With DD-RSH-CAM, we obtain for a W substitutional on B (W_B) in zinc-blende BP [F-43m, No. 216] a d_NN(W–P) at q = +1 of 2.23 Å, a displacement of W from the lattice site in charge state +1 of 0.16 Å, a d_NN(W–P) at q = 0 of 2.21 Å and a displacement of W from the lattice site in charge state 0 of 0.09 Å. With HSE06, we obtain for an interstitial W atom (W_i) in InP a d_NN(W–P) at q = +3 of 2.42 Å, a d_NN(W–P) at q = +2 of 2.47 Å and a d_NN(W–P) at q = +1 of 2.34 Å. Calculations on a W substitutional on Al (W_Al) in B3 AlP with DD-RSH-CAM yield a d_NN(W–P) at q = -1 of 2.34 Å and a displacement of W from the lattice site in charge state -1 of 0.06 Å.